Q: What does a learned potential, harmonic, on a structure that the potential relaxed and DFT didn't give for SrSiO3 (Pm-3m)?
A: The wavenumber of the lowest-lying q = 0 optical phonon computed with an ML potential (negative for an unstable mode) is 264 cm^-1, the highest Γ-point phonon frequency without LO-TO splitting (machine-learning potential) is 658 cm^-1, the MLIP-predicted frequency of the softest cell-doubling mode (negative for an unstable mode) is 170 cm^-1, the MLIP minimum phonon frequency ω_min (negative if imaginary, otherwise 0) is 0 cm^-1, the MLIP maximum phonon frequency is 855 cm^-1 and the average vibrational frequency calculated with a machine-learned force field is 418 cm^-1.

Task: estimate the a learned potential, harmonic, on a structure that the potential relaxed and DFT didn't result for SnHf2Er (Cmcm).
Answer: wavenumber of the lowest-lying q = 0 optical phonon computed with an ML potential (negative for an unstable mode) 58 cm^-1, highest Γ-point phonon frequency without LO-TO splitting (machine-learning potential) 165 cm^-1, MLIP-predicted frequency of the softest cell-doubling mode (negative for an unstable mode) 25 cm^-1, MLIP minimum phonon frequency ω_min (negative if imaginary, otherwise 0) 0 cm^-1, MLIP maximum phonon frequency 166 cm^-1 and average vibrational frequency calculated with a machine-learned force field 112 cm^-1

Q: What does a learned potential, harmonic, on a structure that the potential relaxed and DFT didn't give for Zn2CdO3 (Cmc2_1)?
A: The wavenumber of the lowest-lying q = 0 optical phonon computed with an ML potential (negative for an unstable mode) is 81 cm^-1, the highest Γ-point phonon frequency without LO-TO splitting (machine-learning potential) is 556 cm^-1, the MLIP-predicted frequency of the softest cell-doubling mode (negative for an unstable mode) is 54 cm^-1, the MLIP minimum phonon frequency ω_min (negative if imaginary, otherwise 0) is 0 cm^-1, the MLIP maximum phonon frequency is 591 cm^-1 and the average vibrational frequency calculated with a machine-learned force field is 310 cm^-1.

Task: estimate the a learned potential, harmonic, on a structure that the potential relaxed and DFT didn't result for NaBeP (P63/mmc).
Answer: wavenumber of the lowest-lying q = 0 optical phonon computed with an ML potential (negative for an unstable mode) 106 cm^-1, highest Γ-point phonon frequency without LO-TO splitting (machine-learning potential) 661 cm^-1, MLIP-predicted frequency of the softest cell-doubling mode (negative for an unstable mode) 63 cm^-1, MLIP minimum phonon frequency ω_min (negative if imaginary, otherwise 0) 0 cm^-1, MLIP maximum phonon frequency 720 cm^-1 and average vibrational frequency calculated with a machine-learned force field 313 cm^-1

Task: estimate the a learned potential, harmonic, on a structure that the potential relaxed and DFT didn't result for C40 vanadium disilicide (P6_422).
Answer: wavenumber of the lowest-lying q = 0 optical phonon computed with an ML potential (negative for an unstable mode) 154 cm^-1, highest Γ-point phonon frequency without LO-TO splitting (machine-learning potential) 427 cm^-1, MLIP-predicted frequency of the softest cell-doubling mode (negative for an unstable mode) 115 cm^-1, MLIP minimum phonon frequency ω_min (negative if imaginary, otherwise 0) 0 cm^-1, MLIP maximum phonon frequency 465 cm^-1 and average vibrational frequency calculated with a machine-learned force field 304 cm^-1